HSE predicts that S_Si in Si (net magnetization 0 μB (q = +2), 1 μB (q = +1)) has a ΔQ (+2/+1) of 0.42 amu^½ Å and a largest single-atom relaxation between charge states +2 and +1 of 0.02 Å.
HISS predicts that Co_Hf in monoclinic HfO2 (#14) (net magnetization 4 μB (q = -1), 3 μB (q = -2)) has a ΔQ (-1/-2) of 2.01 amu^½ Å and a largest single-atom relaxation between charge states -1 and -2 of 0.17 Å.
r²SCAN gives N_Si in β-Si3N4 (net magnetization 0 μB (q = -1), 1 μB (q = -2)) a ΔQ (-1/-2) of 1.14 amu^½ Å and a largest single-atom relaxation between charge states -1 and -2 of 0.23 Å.
HISS predicts that the (Mn_Ga–V_Ga) defect complex in GaN (net magnetization 5 μB (q = 0), 4 μB (q = -1)) (remark: the spin is unsure) has a ΔQ (0/-1) of 1.83 amu^½ Å and a largest single-atom relaxation between charge states 0 and -1 of 0.12 Å.